[GGA-PBEsol] CaCl₃PZn₂ [Pm]: isotropic shear modulus μ (Hill approximation) = 10.83 GPa, isotropic Young's modulus in the Voigt–Reuss–Hill (VRH) scheme = 28.88 GPa, Poisson's ratio (Voigt–Reuss–Hill average) = 0.334, aggregate compressional wave velocity V_P = 3.780 km/s, shear sound speed (polycrystalline) = 1.890 km/s
[MACE-MPA-0 (machine-learned potential)] PtRh₂Zn [Cmmm]: isotropic shear modulus μ (Hill approximation) = 87.05 GPa, isotropic Young's modulus in the Voigt–Reuss–Hill (VRH) scheme = 230.2 GPa, Poisson's ratio (Voigt–Reuss–Hill average) = 0.322, aggregate compressional wave velocity V_P = 4.984 km/s, shear sound speed (polycrystalline) = 2.552 km/s, Debye characteristic temperature from elastic data = 349.2 K
[SevenNet-0 (machine-learned potential)] GaN₆Sc₅ [Pmmm]: isotropic shear modulus μ (Hill approximation) = 111.2 GPa, isotropic Young's modulus in the Voigt–Reuss–Hill (VRH) scheme = 281.5 GPa, Poisson's ratio (Voigt–Reuss–Hill average) = 0.266, aggregate compressional wave velocity V_P = 8.622 km/s, shear sound speed (polycrystalline) = 4.870 km/s, Debye characteristic temperature from elastic data = 721.4 K
[SevenNet-l3i5 (machine-learned potential)] CSi₉ [R3m]: isotropic shear modulus μ (Hill approximation) = 46.45 GPa, isotropic Young's modulus in the Voigt–Reuss–Hill (VRH) scheme = 119.6 GPa, elastic stiffness coefficient c11 = 140.8 GPa, elastic stiffness coefficient c12 = 55.55 GPa, elastic stiffness coefficient c13 = 64.48 GPa, elastic stiffness coefficient c33 = 207.7 GPa
[PET-MAD-S 1.6 (machine-learned potential)] AgAlCl₆CsFr [F4̄3m]: isotropic shear modulus μ (Hill approximation) = 15.73 GPa, isotropic Young's modulus in the Voigt–Reuss–Hill (VRH) scheme = 40.42 GPa, elastic stiffness coefficient c11 = 50.39 GPa, elastic stiffness coefficient c12 = 21.82 GPa, elastic stiffness coefficient c44 = 16.76 GPa, Poisson's ratio (Voigt–Reuss–Hill average) = 0.285
[PET-OMat-S+D3(BJ) (machine-learned potential)] ordered AlAs₀.₂₅P₀.₇₅ [Amm2]: isotropic shear modulus μ (Hill approximation) = 44.66 GPa, isotropic Young's modulus in the Voigt–Reuss–Hill (VRH) scheme = 113.8 GPa, Poisson's ratio (Voigt–Reuss–Hill average) = 0.274, empirically predicted hardness H_V = 6.744 GPa, aggregate compressional wave velocity V_P = 7.230 km/s, shear sound speed (polycrystalline) = 4.033 km/s
[SevenNet-l3i5 (machine-learned potential)] As₂CuHf [R3̄m] (remark: doubtful: it relaxed to a cell whose proportions differ from the given one's by over 8%): isotropic shear modulus μ (Hill approximation) = 26.46 GPa, isotropic Young's modulus in the Voigt–Reuss–Hill (VRH) scheme = 73.14 GPa, elastic stiffness coefficient c11 = 136.2 GPa, elastic stiffness coefficient c12 = 65.03 GPa, elastic stiffness coefficient c13 = 102.0 GPa, elastic stiffness coefficient c33 = 145.6 GPa
[PET-MAD-S 1.6 (machine-learned potential)] Bi₃K₃S₂Se₃Te [Cm]: isotropic shear modulus μ (Hill approximation) = 19.63 GPa, isotropic Young's modulus in the Voigt–Reuss–Hill (VRH) scheme = 49.26 GPa, highest Γ-point phonon frequency of the simulation cell = 208.4 cm-1, enthalpy of mixing ΔH_mix from the R3m end members KBiSSe and KBiTeSe = 14.18 meV atom⁻¹, Poisson's ratio (Voigt–Reuss–Hill average) = 0.255, aggregate compressional wave velocity V_P = 3.353 km/s
[PET-MAD-S 1.6 (machine-learned potential)] ordered In₀.₂₅Al₀.₇₅Sb₀.₅As₀.₅ [P3m1]: isotropic shear modulus μ (Hill approximation) = 29.19 GPa, isotropic Young's modulus in the Voigt–Reuss–Hill (VRH) scheme = 74.82 GPa, elastic stiffness coefficient c11 = 95.80 GPa, elastic stiffness coefficient c12 = 39.40 GPa, elastic stiffness coefficient c13 = 30.72 GPa, elastic stiffness coefficient c33 = 121.9 GPa
[PET-OMat-S (machine-learned potential)] Al₃Sc₂Zn [R3̄m]: isotropic shear modulus μ (Hill approximation) = 65.57 GPa, isotropic Young's modulus in the Voigt–Reuss–Hill (VRH) scheme = 156.0 GPa, elastic stiffness coefficient c11 = 171.5 GPa, elastic stiffness coefficient c12 = 36.32 GPa, elastic stiffness coefficient c13 = 41.61 GPa, elastic stiffness coefficient c33 = 171.9 GPa
[GGA-PBEsol] GaGeK [P6₃/mmc]: isotropic shear modulus μ (Hill approximation) = 23.96 GPa, isotropic Young's modulus in the Voigt–Reuss–Hill (VRH) scheme = 57.70 GPa, elastic stiffness coefficient c11 = 109.0 GPa, elastic stiffness coefficient c12 = 27.43 GPa, elastic stiffness coefficient c13 = 4.55 GPa
[PET-OMAD-S (machine-learned potential)] Ca₃Se₄Sn [Pm3̄m]: isotropic shear modulus μ (Hill approximation) = 28.98 GPa, isotropic Young's modulus in the Voigt–Reuss–Hill (VRH) scheme = 73.37 GPa, highest Γ-point phonon frequency of the simulation cell = 183.6 cm-1, Poisson's ratio (Voigt–Reuss–Hill average) = 0.266, aggregate compressional wave velocity V_P = 4.499 km/s, shear sound speed (polycrystalline) = 2.541 km/s
[PET-OMat-S+D3(BJ) (machine-learned potential)] AsBiSr₂Zn [Cmc2₁]: isotropic shear modulus μ (Hill approximation) = 25.66 GPa, isotropic Young's modulus in the Voigt–Reuss–Hill (VRH) scheme = 62.35 GPa, Poisson's ratio (Voigt–Reuss–Hill average) = 0.215, aggregate compressional wave velocity V_P = 3.496 km/s, shear sound speed (polycrystalline) = 2.107 km/s, Debye characteristic temperature from elastic data = 222.9 K
[MACE-MPA-0 (machine-learned potential)] ordered Hg₀.₄Zn₀.₆Se₀.₈Te₀.₂ [R3m]: isotropic shear modulus μ (Hill approximation) = 17.17 GPa, isotropic Young's modulus in the Voigt–Reuss–Hill (VRH) scheme = 45.80 GPa, elastic stiffness coefficient c11 = 72.26 GPa, elastic stiffness coefficient c12 = 32.91 GPa, elastic stiffness coefficient c13 = 28.88 GPa, elastic stiffness coefficient c33 = 88.41 GPa
[PET-OMAD-S (machine-learned potential)] Sr2SH2 [P-3m1]: isotropic shear modulus μ (Hill approximation) = 26.63 GPa, isotropic Young's modulus in the Voigt–Reuss–Hill (VRH) scheme = 65.57 GPa, elastic stiffness coefficient c11 = 74.00 GPa, elastic stiffness coefficient c12 = 20.83 GPa, elastic stiffness coefficient c13 = 25.35 GPa, elastic stiffness coefficient c33 = 75.20 GPa
[PET-OMAD-S (machine-learned potential)] BeS₃Zn₂ [Imm2]: isotropic shear modulus μ (Hill approximation) = 41.64 GPa, isotropic Young's modulus in the Voigt–Reuss–Hill (VRH) scheme = 106.6 GPa, Poisson's ratio (Voigt–Reuss–Hill average) = 0.280, aggregate compressional wave velocity V_P = 6.026 km/s, shear sound speed (polycrystalline) = 3.329 km/s, Debye characteristic temperature from elastic data = 426.4 K